Simulation summary

At the r²SCAN+rVV10 level, trigonal Ca₃HgO₄ (P3̄m1) shows an enthalpy of formation of -2.61 eV/atom.
According to r2SCAN meta-GGA, Na4HgTlSb (R3m) has a mean atomic volume of 27.9 A^3/atom.
At the DFT (PBEsol) level, LaMgCd (P-6m2) shows a mean atomic volume of 26.0 A^3/atom.
According to r2SCAN meta-GGA, half-Heusler TaIrSn has a mean atomic volume of 19.8 A^3/atom.
At the r2SCAN meta-GGA level, rhombohedral Hf₂In₇C (R3̄m) shows a total magnetic moment per atom of 0.00 μ_B/atom.
At the DFT (PBEsol) level, Heusler YPd₂Bi (compare: mixture) shows a V_PBEsol of 19.93 A^3/atom and a PBEsol formation energy of -0.759 eV/atom.
At the r2SCAN meta-GGA level, tetragonal LiCrS₂ (I4₁/amd) shows a maximum eigenvalue of the hole effective-mass tensor of 6.55 m_0, a VB1–VB2 splitting at the VBM of 0.04 eV, a smallest splitting between the lowest and next conduction bands near the conduction band minimum of 0.05 eV and a minimum energy spacing between the highest and second-highest valence bands near the band edge of 0.01 eV.
According to DFT (PBEsol), SrRhPb3 (P4/nmm) has an enthalpy of formation of -0.27 eV/atom.
According to r2SCAN meta-GGA, tetragonal lithium tetrachloroaluminate (I4̄) has an enthalpy of formation of -1.91 eV/atom.
At the vdW-DF3-opt2 level, rhombohedral zinc phosphorus triselenide (R3̄) shows a mean atomic volume of 22.6 A^3/atom.
At the BEEF-vdW level, orthorhombic SrPr₄Pt₅ (Cmcm) shows a mean atomic volume of 25.8 A^3/atom.
At the PBEsol, harmonic level, tetragonal LuIr₂BeB (I4mm) (element: Ir) shows an Ir RMS thermal displacement per Cartesian direction at 298 K from PBEsol of 0.055 Å.
At the r²SCAN+D4, averaged at 300 K level, trigonal Ga₄GeSiS₄ (P3m1) shows an avg. mh* of 0.41 m_0.
According to r2SCAN meta-GGA, rhombohedral Sc₂B₂S (R3̄m) has a phonon-limited resistivity at 300 K along the most conductive direction (r2SCAN) of 17.77 uOhm cm, a r2SCAN electrical resistivity anisotropy ratio (max/min) of 1.04, an electrical resistivity due to phonon scattering at 77 K, calculated with Ziman's formula and the r2SCAN functional of 0.77 uOhm cm, a temperature coefficient of the phonon-limited resistivity at 300 K in r2SCAN of 0.496 % per K, a r2SCAN Drude scattering time τ at 300 K of 17.8 fs and an intraband plasma energy at the r2SCAN level of 3.88 eV.
At the r2SCAN meta-GGA level, orthorhombic phosphorus pentoxide (Fdd2) shows a total magnetic moment per atom of 0.00 μ_B/atom.
At the r²SCAN, harmonic level, SrNiSi3 (I4mm) (element: Ni) shows a 1D u_rms(Ni) at 298 K (r2SCAN) of 0.071 Å.